WTiSi2 (space group Imm2), (100) surface, 4.6 Å film; DFT (PBEsol); γ_surf: 2.39 J/m^2
Si₂CGe (space group Pmn2₁); r2SCAN meta-GGA; DOS within ~0.2 eV of E_F: 0.164 states/eV per atom
KNaCl₂ (space group R3̄m), (112̄0) surface, 10.6 Å thick; revPBE; ionisation energy: 5.76 eV
Sn₃Ge₅ (space group P3m1), neutral tin vacancy (V_Sn) (next to 3 Ge and 1 Sn), 32-atom simulation cell, Sn-rich chemical potentials; DFT (PBEsol) (remark: doubtful: it includes the strain energy of another functional's geometry); E_form: 0.94 eV
TaCr2 (space group P63/mmc), (10-10) surface, 12.6 Å film; DFT (PBEsol) (remark: doubtful); γ_surf: 3.52 J/m^2
SnSi₃O₈ (space group Pmmm); DFT (PBEsol); a-axis lattice constant: 2.812 angstrom; cell parameter along the b axis: 6.153 angstrom; cell parameter along the c axis: 6.207 angstrom
BiSbSeTe2 (space group R3m), sheet, 2 layers; PBE+D3(BJ) (remark: doubtful); ionisation energy: 4.81 eV
Ga₂In₃P₃As₂ (space group Cm), neutral indium vacancy (V_In) (next to 4 P), 30-site supercell; HSE06 hybrid DFT; net spin magnetic moment per cell: 1 μB; max. atomic spin moment m_s: 0.285 μB
Li3GaAl2O6 (space group C2/m), (100) surface, 8.7 Å film; PBE0@PBE; electron affinity: 1.88 eV
CoNi2B3 (space group Amm2); DFT (PBEsol); DOS within ~0.4 eV of E_F: 0.412 states/eV per atom
Mo4SSe7 (space group Cm), sheet, 2 layers; r2SCAN+D3(BJ); average electron effective mass: 0.54 mₑ
KLaHf2O6 (space group I-42m), (100) surface, 8.5 Å film; r2SCAN+D3(BJ); ionisation energy: 6.14 eV